Simulation summary

crystal; space group; method; V/N [A^3/atom]
SrAgAsO4; Cmcm; N12; 15